DFT results

Task: estimate the r²SCAN result for Bi1 Lu4 P3 [Pm-3m].
Answer: bulk elastic modulus 81 GPa

Q: What does r²SCAN give for LiCuBi2Se4 [P2/m]?
A: The ρ is 7.203 g/cm³, the average distance from each atom to its closest neighbor is 2.791 Å, the lattice constant a is 6.874 Å, the b lattice parameter is 4.068 Å, the c-axis lattice parameter is 7.067 Å and the ∠(a, c) of the conventional cell is 110.2 degrees.

Task: estimate the PET-OMat-S (machine-learned potential) result for Ac1 Co1 O6 Ru1 [P312] (biaxial ε∥ = -2%, (10-10) plane).
Answer: mean atomic volume 13.1 Å³/atom

Task: estimate the SCAN result for Pd3 Sc2 Y1 [P4/mmm] (external pressure of 5 GPa).
Answer: DOS within ~0.2 eV of EF 0.567 states/eV per atom